First-principles data

## elementary step Al(CH3)ClI* → Al(CH3)Cl* + I* on D0₂₃-type ZrAl3(110) with Al termination
RPBE//rev-vdW-DF2 results
remark: no saddle, as the path falls straight to the products; the top lies below the separated reactants or products
energy barrier of the proposed pathway from the adsorbed reactant: -0.08 eV
peak energy of the proposed reaction pathway with respect to the gaseous reactant: -1.20 eV